When a Ga atom (neighbours O at 1.88, 1.91 and 1.96 Å; H at 1.67 and 1.77 Å; nearest metal Zn at 3.04 Å; 1.67 Å from the defect) at an O vacancy holding two H (charge 0; as two H on metals; the missing O was bonded to 3 In and 1 Ga; nearest metals Ga at 1.7 Å, In at 2.1 Å, In at 2.3 Å, In at 2.6 Å and Zn at 3.4 Å) in InGaZnO₄ (amorphous) is calculated with r²SCAN (remark: such values missed their lab check; a learned potential made the glass), the ⁷¹Ga C_Q is 19.3 MHz and the EFG asymmetry parameter η is 0.40.